## Pt(PF3)4/α-cristobalite SiO2(101), single-silanol density 4.9 nm⁻², coverage 0.61 per nm², intact
rev-vdW-DF2//r2SCAN+rVV10 results
remark: the same calculation in r2SCAN+rVV10 missed its lab check
adsorbate binding energy Eb (more negative = stronger binding): -0.53 eV